## the reaction CH3C(CH)C(CH2)CH3* + O* → CH3C(C)C(CH2)CH3* + OH* on Ru(0001)
non-spin-polarized r2SCAN+rVV10//rev-vdW-DF2 in VASP results
remark: the same calculation in rev-vdW-DF2 missed its lab check; these minima needn't be the lowest
forward barrier from the local minimum just before the transition state: 1.270 eV
reverse barrier from the local minimum just after the transition state: 0.987 eV

## reaction SiI2OH* → SiIOH* + I* on CsCl-type RuSi(110)
non-spin-polarized r2SCAN+rVV10//rev-vdW-DF2 in VASP results
remark: the same calculation in rev-vdW-DF2 missed its lab check; these minima needn't be the lowest
forward barrier from the local minimum just before the transition state: 0.177 eV
reverse barrier from the local minimum just after the transition state: 0.016 eV

## reaction IrCl3* + B* → IrCl2* + BCl* on the Ir(111) surface
non-spin-polarized r2SCAN+rVV10//rev-vdW-DF2 in VASP results
remark: the same calculation in rev-vdW-DF2 missed its lab check; these minima needn't be the lowest
forward barrier from the local minimum just before the transition state: 0.607 eV
reverse barrier from the local minimum just after the transition state: 1.344 eV